First-principles data

r2SCAN on HSE06 geometries run on h-boron nitride in No. 194, Si substituting for B, at the measured lattice, charge 0, spin 1/2, about C3v symmetry, nucleus: B with 3 N at 1.44 to 1.45 Å, 4.4 Å from the atom with the most spin, mean of 3 alike finished: quadrupole coupling eQVzz/h of ¹¹B = 3.74 MHz, net spin on the atom (in its Voronoi cell) = 0.001 electrons